Computed values

* Si-N acid hydrolysis in SiH(NH2)2-NHSiH3 (cluster model of H-rich nitride or polysilazane, etchant: H3O⁺, solvent: water), explicit solvation by 3 further H2O, 1 mol dm⁻³ etchant, by an associative mechanism: ωB97M-V/SMD//B3LYP-D4 (remark: this method missed its lab check) electronic energy of the third intermediate relative to the separated reactants (adduct) -156.9 kJ/mol, electronic energy of the fourth transition state relative to the separated reactants (Si-O forms) -117.0 kJ/mol, electronic energy of the fourth intermediate relative to the separated reactants (adduct) -128.2 kJ/mol, electronic energy of the fifth transition state relative to the separated reactants (3 H transfers) -95.8 kJ/mol, electronic energy of the fifth intermediate relative to the separated reactants (adduct) -175.6 kJ/mol, electronic energy of the sixth transition state relative to the separated reactants (Si-N breaks) -153.4 kJ/mol
* aqueous Si-N scission with OH⁻ as the etching species (Si(NH2)3-N(CH3)SiH3 cluster for SiCN), explicit solvation by 3 further H2O, 1 mol dm⁻³ etchant, by an associative mechanism: ωB97M-V/SMD//B3LYP-D4 (remark: this method missed its lab check) electronic energy of the third intermediate relative to the separated reactants (adduct) -20.8 kJ/mol, electronic energy of the fourth transition state relative to the separated reactants (Si-N breaks and 2 H transfers) -4.4 kJ/mol, electronic energy of the product complex relative to the separated reactants -90.2 kJ/mol
* aqueous Si–O scission in a Si(OSiH3)2(OH)-OSiH3 cluster used to model SiO2 (H2O as the attacking species, F⁻ as the assisting anion), explicit solvation by 3 further H2O, 1 mol dm⁻³ etchant, by an associative mechanism: ωB97M-V/SMD//B3LYP-D4 (remark: this method missed its lab check) electronic energy of the third intermediate relative to the separated reactants (adduct) -21.2 kJ/mol, electronic energy of the fourth transition state relative to the separated reactants (Si-O breaks) -17.9 kJ/mol, electronic energy of the product complex relative to the separated reactants -51.8 kJ/mol
* aqueous cleavage of the Si-O bond of Si(OSiH3)(OH)2-OSiH3 (a cluster model of SiO2) by water (helped by acetic acid), explicit solvation by 3 further H2O, 1 mol dm⁻³ etchant, by an associative mechanism: ωB97M-V/SMD//B3LYP-D4 (remark: this method missed its lab check) electronic energy of the third intermediate relative to the separated reactants (adduct) 2.0 kJ/mol, electronic energy of the fourth transition state relative to the separated reactants (Si-O breaks) 8.1 kJ/mol, electronic energy of the product complex relative to the separated reactants -35.4 kJ/mol